[DFT (PBEsol)] Ge2SiN4 (Cc), neutral Ge vacancy (site 2 of 2), 28-atom cell, from the pure elements: formation enthalpy = 8.35 eV
[SevenNet-l3i5+D3(BJ) (machine-learned potential)] alpha-B (R-3m), neutral Li interstitial, 48-atom cell, from the pure elements: formation enthalpy = -1.53 eV
[optB86b-vdW] Ta3CN2 (R32), neutral carbon vacancy, relative to the pure elements, supercell of 24 atoms (remark: doubtful: it includes the strain energy of another functional's geometry): formation enthalpy = 2.15 eV
[LAK] SnGeSi4N8 (Pm), neutral nitrogen vacancy (site 2 of 8), relative to the pure elements, supercell of 28 atoms (remark: doubtful: it includes the strain energy of another functional's geometry): formation enthalpy = 3.13 eV
[vdW-DF-C09] In4TeSeS2 (P3m1), neutral indium-on-selenium antisite, relative to the pure elements, supercell of 32 atoms (remark: doubtful: it includes the strain energy of another functional's geometry): formation enthalpy = 2.61 eV
[rSCAN] Y2AlN3 (R3), neutral nitrogen vacancy (next to 1 Al and 3 Y), relative to the pure elements, supercell of 24 atoms (remark: doubtful: it includes the strain energy of another functional's geometry): formation enthalpy = 4.43 eV
[DFT-LDA] SnGe4C (P3m1), neutral C vacancy, 24-atom cell, from the pure elements: formation enthalpy = -2.55 eV
[DFT-LDA] InYSc2N4 (Pmm2), neutral N vacancy (site 2 of 4), 32-atom cell, from the pure elements (remark: doubtful: it includes the strain energy of another functional's geometry): formation enthalpy = 2.68 eV
[r2SCAN meta-GGA] matlockite-type BaFCl, neutral barium vacancy, relative to the pure elements, supercell of 24 atoms (remark: doubtful: it includes the strain energy of another functional's geometry): formation enthalpy = 12.60 eV
[DFT (PBE)] Hf2Ta3C5 (Immm), neutral Ta vacancy (site 2 of 2), 30-atom cell, from the pure elements (remark: doubtful: it includes the strain energy of another functional's geometry): formation enthalpy = 5.22 eV
[DFT (PBE)] RuCuAl4 (I422), neutral copper vacancy, relative to the pure elements, supercell of 24 atoms (remark: doubtful: it includes the strain energy of another functional's geometry): formation enthalpy = 0.97 eV
[rVV10] Mo2V2SeTe7 (P3m1), neutral tellurium vacancy (site 6 of 7), relative to the pure elements, supercell of 36 atoms: formation enthalpy = 0.74 eV